According to DFT-r2SCAN, a (101) slab of cupromolybdite (Mo2Cu3O9) has an ionization potential (IP) of 6.68 eV.
According to r2SCAN+rVV10, a (01-18) slab of lead tin telluride Pb3SnTe4 (R-3m, rhombohedral) has an ionization potential (IP) of 4.57 eV.
According to DFT-r2SCAN, a (10-11) slab of icosahedral boron arsenide (B6As) has an ionization potential (IP) of 5.91 eV.
At the DFT-r2SCAN level, a (110) slab of zinc indium aluminum oxide ZnInAlO4 (Cmcm, orthorhombic) shows an ionization potential (IP) of 6.40 eV.